Calculated properties

Crystal; Case; Method; Remark; Result
In2O3 in the amorphous state; "In atom (bonded to 6 O; 3.49 Å from the defect) at an O vacancy holding two H (charge 0; as two H on metals; the missing O was bonded to 4 In; nearest metals In at 2.0 Å, In at 2.2 Å, In at 2.3 Å, In at 2.6 Å and In at 3.7 Å)"; r2SCAN; "not checked against measurements; a learned potential made the glass; with the core hole its sign may differ"; "initial-state contribution to the In 1s binding energy shift from the average over In atoms in the defect-free film -0.13 eV; change in the atom's initial-state In 1s binding energy on introducing the defect 0.04 eV"
the gas-phase reaction Al(N(CH3)2)2F → AlH(N(CH3)2)F + CH3NCH2; -; ωB97M-V//PBE0-D3(BJ); not checked against measurements; molar reaction enthalpy at 298 K 164.3 kJ mol⁻¹
Sn–O bond cleavage in Sn(OH)2F-OSn(OH)3 (a cluster model of SnO2) by F⁻ in aqueous solution; explicit solvation by 3 further H2O, 1 mol dm⁻³ etchant, mechanism in which the metal first coordinates the new ligand; PBE0-D3(BJ)/SMD//B3LYP-D4; "this method missed its lab check; includes the metal's uptake of water; the metal may hold too few waters; forms with a further bridge, which can be much lower, were left out"; "G(reactant complex) − G(separated reactants) at 25 °C -80.6 kJ mol⁻¹; Gibbs free energy of the first transition state (Sn-F bond formation) relative to the separated reactants at 25 °C -64.3 kJ mol⁻¹; free energy at 25 °C of the intermediate with the bond unbroken and a new non-aqua ligand on the metal centre, relative to the isolated reactants -121.6 kJ mol⁻¹; ΔG of TS2 vs. separated reactants (Sn–O cleavage, 25 °C) -71.0 kJ mol⁻¹; Gibbs energy ΔG of the post-reactive complex relative to the reactants at infinite separation (25 °C) -87.1 kJ mol⁻¹"
SiH4* + Cl* -> SiH3* + HCl* step on the Si-terminated C54-TiSi2(111) slab; -; rev-vdW-DF2; "this method missed its lab check; a pose with a barely broken bond is lower"; activation energy relative to the separately adsorbed reactants 0.90 eV